{"compound": "Cs2NaBiBr6", "space_group": "Fm-3m", "system": "(100) surface", "method": "r2SCAN", "surface formation energy [J m⁻²]": 0.2}
{"compound": "NbV₂Ga(101) surface", "space_group": "P4₂/mmc, tetragonal", "method": "r2SCAN", "surface formation energy [J m⁻²]": 2.3}
{"compound": "Co₂Be(312) surface", "space_group": "I4/mcm, tetragonal", "method": "r2SCAN", "surface formation energy [J m⁻²]": 2.6}
{"compound": "K₅Ti₆Te₁₂(1̄21) surface", "space_group": "P1, triclinic", "method": "r2SCAN+rVV10", "surface formation energy [J m⁻²]": 0.2}